* attack of aqueous F⁻, accompanied by NH$_{4}$⁺, that breaks the Si–Si bond of the Si cluster model Si(SiH$_{3}$)F$_{2}$-SiH$_{3}$, with 3 extra water molecules treated explicitly, 1 mol L⁻¹ preassembled etchant, via an associative pathway: ωB97M-V/SMD//B3LYP-D4 (remark: this method missed its lab check; no saddle was found, so a constrained structure stands in for it) Gibbs energy of the first transition state relative to the separated reactants (Si-F forms, 25 °C) 24.8 kJ/mol